HSE gives an As atom occupying a Se lattice site in aluminum selenide in Cc (site 4a at 0.16 0.08 0.38) a donor level (+/0) above E<sub>v</sub> of 0.77 eV, a donor ionization energy (+/0) of 2.19 eV, an acceptor ionization energy (0/−) of 0.93 eV and an acceptor level (0/−) below E<sub>c</sub> of 2.03 eV.
HSE predicts that a S-on-Ga antisite in zinc thiogallate in P-42m has a triple donor level (3+/2+) above E<sub>v</sub> of 0.45 eV, a triple donor level (3+/2+) below E<sub>c</sub> of 2.73 eV, an acceptor ionization energy (0/−) of 1.41 eV, an acceptor level (0/−) below E<sub>c</sub> of 1.76 eV, a transition level (−/3−) above E<sub>v</sub> of 2.63 eV and a transition level (−/3−) below E<sub>c</sub> of 0.54 eV.
DD-RSH-CAM predicts that the I vacancy in scandium iodide in R-3 has a donor level (+/0) above E<sub>v</sub> of 3.08 eV, a donor ionization energy (+/0) of 0.89 eV, an acceptor ionization energy (0/−) of 3.27 eV and an acceptor level (0/−) below E<sub>c</sub> of 0.71 eV.
DD-RSH-CAM gives O vacancy in BaGe4O9 in P321 (site 6g at 0.25 0.51 0.33) (remark: further charges may be stable; The perfect crystal gains by a distortion that a defect or a carrier set off in another calculation, so it is probably unstable at 0 K, and these numbers are for the undistorted form) a transition level (2+/0) above E<sub>v</sub> of 4.38 eV and a transition level (2+/0) below E<sub>c</sub> of 3.12 eV.